Computed values

## dicopper oxide (Cu₂O) in Cmcm
vdW-DF3-opt2 results
relative energy E_rel (reference: Pn-3m structure): 97.71 meV/atom